First-principles data

formula, symmetry, system, theory, result
NbO, "Pm3̄m, cubic", strained +4.5% in shear between [001] and [110], PBEsol+DMFT, largest paramagnetic-state d-shell local moment at long times 0.108 μB; largest instantaneous d-shell magnetic moment 1.583 μB; effective mass enhancement 1.132
MnS₆F₂, "C2/m, monoclinic", "-3.6% biaxial strain in (010), no Poisson relaxation", PBEsol+DMFT, largest paramagnetic-state d-shell local moment at long times 4.868 μB; largest instantaneous d-shell magnetic moment 4.881 μB
PtNi3S6, R3, -, PBEsol+DMFT, largest paramagnetic-state d-shell local moment at long times 0.205 μB; largest instantaneous d-shell magnetic moment 1.070 μB; effective mass enhancement 1.269
Pd₅Fe₃, "P4/mmm, tetragonal", -2.4% [100] uniaxial strain, PBEsol+DMFT, largest paramagnetic-state d-shell local moment at long times 2.805 μB; largest instantaneous d-shell magnetic moment 2.955 μB
In₅Pd₄Fe, "P4/mmm, tetragonal", -, PBEsol+DMFT, largest paramagnetic-state d-shell local moment at long times 1.552 μB; largest instantaneous d-shell magnetic moment 2.129 μB; effective mass enhancement 2.379
TaCoNiGa, F-43m, -, PBEsol+DMFT, largest paramagnetic-state d-shell local moment at long times 0.352 μB; largest instantaneous d-shell magnetic moment 1.442 μB; effective mass enhancement 1.403
NiSb4Te7, P-3m1, at 2 GPa, PBEsol+DMFT, largest paramagnetic-state d-shell local moment at long times 0.486 μB; largest instantaneous d-shell magnetic moment 1.011 μB; effective mass enhancement 1.595
SnMnNa₂S₄, "I4̄, tetragonal", fixed Na₂MnSnSe₄ cell, PBEsol+DMFT, largest paramagnetic-state d-shell local moment at long times 4.739 μB; largest instantaneous d-shell magnetic moment 4.767 μB